Computed values

According to r2SCAN+rVV10, Al3BC3 in P63/mmc has a ΔEf of -0.21 eV per atom. At the DFT (r2SCAN) level, magnesium zinc arsenide (Mg2ZnAs2) in P3m1 shows a ΔEf of -0.60 eV per atom. At the r2SCAN+rVV10 level, SiO2 in Cmc21 shows a ΔEf of -3.02 eV per atom. In the lab, SiO2 (low-quartz, P3121) shows a formation enthalpy of -910.6 kJ/mol, or -3.1461 eV/atom (298 K). According to DFT (r2SCAN), LiGe2N3 in Cmc21 has a ΔEf of -0.45 eV per atom. According to r2SCAN+rVV10, beryllium tin fluoride (BeSnF4) in C2/c has a ΔEf of -2.88 eV per atom. At the DFT (r2SCAN) level, InGaSe3 in P61 shows a ΔEf of -0.71 eV per atom. According to DFT (r2SCAN), calcium nickel germanide (CaNi2Ge2) in P-3m1 has a ΔEf of -0.35 eV per atom. At the r2SCAN+rVV10 level, Ca3AsP in R-3 shows a ΔEf of -1.30 eV per atom.